WC gives Cu<sub>2</sub>CN<sub>2</sub> (space group I4/mmm, tetragonal) (-1.5% biaxial strain in the (100) plane) an energy relative to the unstrained cell of 3.229 meV/atom and a mean in-plane stress, positive in tension of -2.647 GPa.

revPBE gives rock-salt SiC (space group Fm-3m, cubic) (remark: doubtful: it includes the strain energy of another functional's geometry) an energy relative to the P63mc (form 1) structure of 750.5 meV/atom.

PET-OMat-S (machine-learned potential) predicts that Ru<sub>2</sub>PdNiSi<sub>8</sub> (space group P2/m, monoclinic) has a bulk modulus of 150 GPa.

HSE06@PBE predicts that NaMgP (space group P63mc) (+2.25% biaxial strain in the (0001) plane, other dimensions held) has a calculated smallest direct gap of 1.660 eV.